Calculated properties

Within GGA-PBEsol, Ti5Rh4Al (P4/mmm) is found to have a DOS within ~0.2 eV of EF of 1.174 states/eV per atom, a single-crystal elastic constant C11 of 167.3 GPa, a single-crystal elastic constant C12 of 222.5 GPa, a single-crystal elastic constant C13 of 158.6 GPa, a single-crystal elastic constant C33 of 225.3 GPa and a single-crystal elastic constant C44 of 60.43 GPa. Cr2InC (P63/mmc) (on the lattice of V2InC) was studied in AM05, where its DOS within ~0.2 eV of EF equals 1.099 states/eV per atom, its spin polarization around the Fermi energy equals 14.18 % and its highest spin moment of any atom equals 0.777 Bohr magnetons. InPd4NiSn2 (Amm2) was studied in r²SCAN, where its DOS within ~0.2 eV of EF equals 0.468 states/eV per atom. bismuth ruthenium oxide (BiRuO3) (Pm-3m, #221) was studied in GGA-PBEsol, where its DOS within ~0.2 eV of EF equals 0.739 states/eV per atom, its spin polarization around the Fermi energy equals -36.91 % and its highest spin moment of any atom equals 0.639 Bohr magnetons. Ti2NbSe3Te3 (P3m1) (on the lattice of Hf2NbSe3Te3) was studied in LDA, where its DOS within ~0.2 eV of EF equals 0.667 states/eV per atom. Within SG4, NbWRuCu5 intermetallic (Pmm2, #25) (remark: doubtful: the average over energy may be far from the value at the Fermi level itself, and can even change the other way) is found to have a DOS within ~0.2 eV of EF of 1.016 states/eV per atom. Within LDA, V2Al (Fmmm) is found to have a DOS within ~0.2 eV of EF of 0.884 states/eV per atom and a Fermi-surface average of vF of 2.954 10⁵ m/s. TaMoCo4Al2 intermetallic (P4/mmm, #123) was studied in r²SCAN+SOC, where its DOS within ~0.2 eV of EF equals 0.298 states/eV per atom, its highest spin moment of any atom equals 1.242 Bohr magnetons and its largest magnitude of the atomic orbital moment μL equals 0.041 Bohr magnetons. Within MS-PBEl, LaPtAuGa2 intermetallic (P4/nmm, #129) is found to have a DOS within ~0.2 eV of EF of 0.503 states/eV per atom. chromium germanide (Cr3Ge) (Fm-3m, #225) (+0.5% biaxial strain in the (111) plane) was studied in r²SCAN, where its DOS within ~0.2 eV of EF equals 0.624 states/eV per atom, its Fermi-surface average of vF equals 2.407 10⁵ m/s, its spin polarization around the Fermi energy equals -96.14 %, its highest spin moment of any atom equals 2.882 Bohr magnetons, its M_orb for the most magnetic atomic species equals -0.003 Bohr magnetons and its E_strained − E_unstrained equals 0.437 meV per atom. Nb3MoCo2Cu2 (P4mm) was studied in r²SCAN, where its DOS within ~0.2 eV of EF equals 0.960 states/eV per atom. Within r²SCAN, Ca2MgHg4Ga3 intermetallic (P-4m2, #115) is found to have a DOS within ~0.2 eV of EF of 0.373 states/eV per atom.